Simulation summary

* ZrHfS<sub>6</sub> (#6): r2SCAN+D4 calculated excess of a free layer's least direct gap over its band gap 0.00 eV, depth of a free layer's highest filled level below the vacuum's 6.27 eV, step in the vacuum level across a free layer 0.09 eV, calculated excess of a free layer's band gap over the crystal's 0.03 eV, net moment of a free layer 0 μB per nm²
* InGeSe (#166): vdW-DF3-opt2 calculated excess of a free layer's least direct gap over its band gap 0.00 eV, depth of a free layer's highest filled level below the vacuum's 5.69 eV, step in the vacuum level across a free layer 0.00 eV, calculated excess of a free layer's band gap over the crystal's 0.65 eV, net moment of a free layer 0 μB per nm²